{"compound": "amorphous indium gallium zinc oxide with an atomic ratio of In:Ga:Zn = 2:2:1", "system": "In atom (bonded to 6 O at 2.09 to 2.38 Å), defect-free, quenched sample 4", "method": "LAK on r²SCAN geometries", "remark": "such values missed their lab check, which had only other elements; a learned potential made the glass", "C_Q(¹¹⁵In) [MHz]": -190}
{"compound": "gas-phase dissociation CpH → C5H5 (SMILES [C]1=CCC=C1) + H", "system": "parent molecule: cyclopentadiene", "method": "r²SCAN-D4//ωB97X-D3(BJ)", "remark": "not checked against measurements", "bond dissociation energy (BDE) at 0 K [eV]": 4.71}
{"compound": "tetragonal (P42/nmc) Hf0.5Zr0.5O2 doped with 6.25 at.% Ti (cation basis)", "system": "clamped to the polar phase's (001) plane at 0% biaxial strain, in its own lowest orientation, one quasi-random Hf15Zr15Ti2O64 cell", "method": "PBEsol", "remark": "the same calculation in r2SCAN+rVV10 missed its lab check", "ΔE relative to the polar Pca2_1 film [meV per formula unit]": 40.1}
{"compound": "interstitial H near the interface of HfO2 on In-terminated InP(001)", "system": "1.5 Å into the InP from interface 2, the lower cation-terminated (001) face of InP against HfO2, bonded to 1 P at charge +1, bonded to 1 P at charge -1", "method": "r2SCAN", "remark": "one site in one model; one charge is only metastable; a charge may be bound only by the small cell; the same calculation in HSE06 missed its lab check", "trap energy ET − EV for the +1/0 transition, with respect to the InP valence band [eV]": 1.51, "trap energy ET − EV for the 0/-1 transition, with respect to the InP valence band [eV]": 1.35}